MACE-MPA-0 (machine-learned potential) predicts that Ni₇RuSi₁₂ (space group C222) (remark: doubtful: the cell and its end members may not have kept one structure) has a ΔE_mix vs. P4̄c2 Ru₂Si₃ and P4̄c2 Ni₂Si₃ of 6.731 meV per atom.